Computed values

r²SCAN gives CaWN2 [P-6m2] a volume of 11.2 Å³/atom.